Simulation summary

θ-Al₂O₃ (space group C2/m)
functional: GGA-PBEsol
electron effective mass: 0.38 electron masses

WS₂, 2D slab, +2.4% in-plane biaxial strain
functional: HSE06
ionization energy: 6.02 eV

Pt₅Lu (space group P6/mmm)
functional: PET-OMat-S (machine-learned potential)
bulk modulus: 186 GPa

Mo₅W₃N₈ (space group P6̄m2), P = 2 GPa
functional: r²SCAN+rVV10
density of states within about 0.4 eV of the Fermi level: 0.361 states/eV per atom

NbInO₄ (space group Cmmm)
functional: HSE06
computed smallest direct gap: 3.537 eV

RuCo2PtAl4 (space group Cmmm), -1.5% biaxial strain in the (001) plane
functional: LDA
volume: 12.0 Å³ per atom

PbZrBa₂O₆ (space group Fm3̄m)
functional: PBE0@PBE
computed band gap: 4.65 eV

GeSi₂O₆ (space group C2), (001) biaxial strain, ε_∥ = +2.4%, ε_⊥ = 0
functional: GGA-PBE
energy relative to the unstrained cell: 3.192 meV/atom
mean in-plane stress, positive in tension: 1.828 GPa